Calculated properties

strontium silver silicide (SrAgSi3) (space group I4mm, no. 107), -1.2% biaxial strain in the (110) plane by r2SCAN-L → calculated Eg 0.0 eV
FeAu2Sb (space group I4/mmm) by SevenNet-l3i5 (machine-learned potential) (remark: not the ground state; doubtful: it relaxed to a cell whose proportions differ from the given one's by over 8%) → lowest ω_opt(Γ) (< 0 if imaginary) 23.58 cm-1